1. SiO₂/Si(110) interface, Si atom (bonded to 1 O at 1.87 Å and 3 Si at 2.34 to 2.38 Å; 2.5 Å from the defect's centre; 0.8 Å into the Si from the interface) at interstitial H (charge +1; 1.2 Å into the amorphous SiO2 from the interface) in a stack: HSE (remark: one small model of the interface) IAO atomic charge of silicon in the electronic ground state 0.35 e